Computed values

| crystal | case | theory | ²⁷Al CQ [MHz] | Voronoi spin population of the atom [electrons] |
|---|---|---|---|---|
| AlN | Cd_Al defect, charge +1, spin 1, about C1 symmetry, nucleus: Al with 4 N at 1.87 to 1.89 Å, 1.89 Å from the atom with the most spin, the lower in isotropic coupling's size of 2 such | r2SCAN on HSE06 geometries | -3.33 | -0.003 |
| corundum (Al2O3) | Ni_i defect, charge +2, spin 1, about S6 symmetry, nucleus: Al with 6 O at 1.82 to 1.98 Å and 1 Ni at 2.24 Å, 2.24 Å from the atom with the most spin, mean of 2 alike | r2SCAN on HSE06 geometries | -2.26 | -0.006 |